Computed values

| formula | system | method | remark | ⁶⁷Zn quadrupole coupling C_Q (eQV_zz/h) [MHz] |
|---|---|---|---|---|
| amorphous InGaZnO4 | Zn atom (bonded to 4 O at 1.92 to 2.01 Å), defect-free, quenched sample 3 | LAK on r²SCAN geometries | such values missed their lab check; a learned potential made the glass | 29.8 |